Within DFT (r2SCAN), interstitial O in TiAl3 [I4/mmm] (another low site, O next to 1 Ti and 4 Al, 1.83 Å from the nearest ideal Ti site) is found to have a vibrational energy ħω of O in the fixed host (lowest of three modes) of 31 meV, a vibrational energy ħω of O in the fixed host (middle of three modes) of 31 meV and a vibrational energy ħω of O in the fixed host (highest of three modes) of 60 meV.
An oxygen interstitial defect (Oᵢ) in RuSi (ruthenium monosilicide) [Pm3̄m, #221] (another low site, O next to 2 Si and 2 Ru, 1.60 Å from the nearest ideal Si site) was studied in DFT (r2SCAN), where its vibrational energy ħω of O in the fixed host (lowest of three modes) equals 55 meV, its vibrational energy ħω of O in the fixed host (middle of three modes) equals 68 meV and its vibrational energy ħω of O in the fixed host (highest of three modes) equals 78 meV.
Within DFT (r2SCAN), O trapped at a vacancy in Ru [P63/mmc] (O next to 3 Ru) is found to have a vibrational energy ħω of O in the fixed host (lowest of three modes) of 56 meV, a vibrational energy ħω of O in the fixed host (middle of three modes) of 56 meV and a vibrational energy ħω of O in the fixed host (highest of three modes) of 61 meV.
O at a vacancy trap site in Ag (silver) [Fm3̄m, #225] (O next to 4 Ag) was studied in DFT (r2SCAN), where its vibrational energy ħω of O in the fixed host (lowest of three modes) equals 23 meV, its vibrational energy ħω of O in the fixed host (middle of three modes) equals 28 meV and its vibrational energy ħω of O in the fixed host (highest of three modes) equals 28 meV.